Calculated properties

Nb4SiSe4, 2D form
functional: PBE0@PBE
remark: doubtful: the step to a band edge, which was taken from another method's bands, may not hold here
theoretical band gap Eg: 0.81 eV

orthorhombic Ti2WZrO8 [No. 47]
functional: PBE
theoretical band gap Eg: 0.00 eV